Calculated properties

| Formula | Case | Theory | Remark | ΔE_TS relative to the clean surface (gas-phase reference for both) [eV] |
|---|---|---|---|---|
| the reaction HCOOH* → HCOO* + H* on Ru(0001) precovered with 1.3 cod per nm² | 1.59 nm² cell, cod: 1,5-cyclooctadiene | rev-vdW-DF2 | this method missed its lab check on clean surfaces' barriers; the clean surface's cell may differ in width | -0.05 |
| reaction Mo(CH2CHCH2)Cp(CO)2* + O* → Mo(CH2CHCH)Cp(CO)2* + OH* on Mo(110) precovered with 4.6 O per nm² | 1.75 nm² cell | RPBE//rev-vdW-DF2 | the clean surface's cell may differ in width; it binds differently on the clean surface | 0.65 |